K3NbO4 in I4/mmm was studied in TASK (remark: doubtful), where its average electron effective mass equals 0.57 m_e.